Computed values

Crystal; Space group; Theory; Bulk modulus [GPa]
Pb2Si3Ge3; Cm; LDA; 64
K2SnH6; Fm-3m; MACE-MPA-0 (machine-learned potential); 13
Ta2Ir; I4/mcm; PBEsol; 259
Cd2Mg5O7; R3m; MACE-MPA-0+D3(BJ) (machine-learned potential); 106
ScHfIrCu; F-43m; HSE06; 157
KNa3N4Cl2; Cm; PET-MAD-S 1.6 (machine-learned potential); 24
Mg6HfO8; Fm-3m; PET-OMat-S (machine-learned potential); 126
TiNbMo2; Fm-3m; PBEsol; 209
Ag5AuIn2; I4/mmm; PET-OMAD-S (machine-learned potential); 97
BaLaGa4; P6/mmm; PET-OMat-S (machine-learned potential); 46
Mg2HfS3O; Cm; HSE12s; 41
YCo2NiB; P4/mmm; PET-OMat-S (machine-learned potential); 157